DFT results

When H at an interstitial site neighboring an Ag substitutional (H$_\text{i}$–Ag$_\text{Si}$) in Si (elemental silicon) (charge +1, spin 1/2, about C1 symmetry, nucleus: Si with 3 Si at 2.32 to 2.35 Å and 1 Ag at 2.52 Å, with the most spin) is calculated with DD-PBE0 on HSE06 geometries, the Voronoi spin population of the atom is 0.268 electrons.

When C on Si's site next to C on Si's site in β-Si3N4 (space group P63/m) (charge -1, spin 1/2, about C1 symmetry, nucleus: Si with 4 N at 1.63 to 1.80 Å, 2.98 Å from the atom with the most spin) is calculated with PBEsol on HSE06 geometries (remark: this charge is never the stable one), the Voronoi spin population of the atom is 0.014 electrons.

When Sn on the Hf site (Sn$_\text{Hf}$) in m-hafnium(IV) oxide (charge +1, spin 1/2, about C1 symmetry, nucleus: Hf with 7 O at 2.04 to 2.24 Å, 2.24 Å from the atom with the most spin) is calculated with PBEsol on HSE06 geometries, the Voronoi spin population of the atom is -0.008 electrons.

We ran DD-PBE0 on HSE06 geometries on a vacant C site neighboring antisite Si on the C sublattice (Va$_\text{C}$–Si$_\text{C}$) in 4H-carborundum (4H polytype, charge +1, spin 1/2, on the quasi-cubic site of C and the quasi-cubic site of C, about C1 symmetry, nucleus: Si with 3 C at 1.87 to 1.92 Å and 1 Si at 2.56 Å, 3.3 Å from the atom with the most spin) and found that its Voronoi spin population of the atom is 0.060 electrons.

We ran DD-PBE0 on HSE06 geometries on interstitial H in α-quartz SiO2 (space group P3221) (charge 0, spin 1/2, about C2 symmetry, nucleus: Si with 4 O at 1.61 Å, 2.81 Å from the atom with the most spin, mean of 2 alike) (remark: this charge is never the stable one) and found that its Voronoi spin population of the atom is -0.001 electrons.